the reaction RhCl(PF3)2* → Rh(PF3)2* + Cl* on Rh(111) precovered with 6.4 CH3 per nm², 1.57 nm² cell
functional: harmonic transition-state theory on optB88-vdW//rev-vdW-DF2
remark: the same calculation in rev-vdW-DF2 missed its lab check on clean surfaces' barriers; the saddle has no imaginary mode on a rigid slab; may be too fast, as any rise to the separated fragments isn't counted
log10(kf/s⁻¹) at 200 °C: 9.4
log10(kf/s⁻¹) at 300 °C: 10.0
log10(kf/s⁻¹) at 400 °C: 10.4
base-10 logarithm of the reaction probability per incident gas molecule at 300 °C, if not blocked by the layer: 0.0

tetragonal PbTiO3, carbon-for-oxygen substitution, on the 2c site with 2 Ti neighbours at a mean 1.97 Å
functional: r2SCAN with HSE06 band edges
ZPL of the conduction-band-to-defect transition (initial charge state -1): 1.54 eV
relaxation energy for electron capture in charge state -1: 0.73 eV
mean phonon energy ħω for electron capture at q = -1: 56 meV
Huang–Rhys factor S (lower bound, electron capture, q = -1): 13.0
classical CC-diagram barrier to nonradiative electron trapping by a defect of charge -1: 0.23 eV
FWHM at 300 K of the luminescence from electron capture by a centre of charge -1: 0.53 eV

amorphous InGaZnO4 of low density (5.53 g/cm³), O atom (neighbours Zn at 2.02 Å (which has 4 O), In at 2.15 Å (6 O), In at 2.24 Å (6 O), In at 2.31 Å (5 O); 3.21 Å from the defect) at an O vacancy (charge +1; the missing O was bonded to 2 In and 1 Zn; nearest metals In at 2.1 Å, In at 2.1 Å, Zn at 2.7 Å, Zn at 3.6 Å and Zn at 3.7 Å)
functional: LAK on r2SCAN geometries
remark: a learned potential made the glass; it may ionize in a larger cell; this form is never the stable one in HSE06
site-projected s spin magnetisation (PAW sphere): 0.005 electrons
l = 1 projected spin population in the atom's PAW augmentation sphere: 0.034 electrons

Si, germanium–hydrogen complex (Ge_Si–H_i), charge 0, spin 1/2, about C3v symmetry, nucleus: Si with 4 Si at 2.34 to 2.36 Å, 8.15 Å from the atom with the most spin, mean of 3 alike
functional: DD-PBE0 on HSE06 geometries
remark: this charge is never the stable one; probably depends on the cell's size
Voronoi spin population of the atom: 0.010 electrons

GaN, boron–nitrogen complex (B_Ga–N_i), charge +1, spin 1, about Cs symmetry, nucleus: Ga with 4 N at 1.89 to 2.12 Å, 2.12 Å from the atom with the most spin
functional: PBEsol on HSE06 geometries
⁶⁹Ga nuclear quadrupole coupling eQV_zz/h: 65.4 MHz
Voronoi spin population of the atom: 0.025 electrons

the gas-phase reaction SeH(NHtBu) → Se + tBuNH2
functional: ωB97M-V//PBE0-D3(BJ)
remark: not checked against measurements
298 K reaction enthalpy: 111.0 kJ/mol
reaction Gibbs energy, ΔrG, at T = 298 K and p = 1 bar: 74 kJ/mol
reaction Gibbs energy, ΔrG, at T = 500 K and p = 1 bar: 48 kJ/mol
reaction Gibbs energy, ΔrG, at T = 700 K and p = 1 bar: 23 kJ/mol

RuAl (space group #221), Ni_Ru at the (112) APB, with a shift of 1/2[11-1], after sliding sideways from the ideal structure
functional: RPBE on r2SCAN geometries
remark: not checked against measurements
E_seg at the site nearest the fault plane, negative for binding: 0.245 eV
E_seg at the most stable site near the fault, negative for binding: 0.251 eV

clean Si(001)-2×1, reaction N (adatom) + Si (top layer) → N (top layer) + Si (adatom) (an adatom's exchange into the top layer), 2.36 nm² cell
functional: r2SCAN+rVV10
remark: not checked against measurements; a bare dimer is flat rather than buckled in some state; its electronic state is in doubt
barrier height: 1.13 eV
backward reaction barrier: 0.36 eV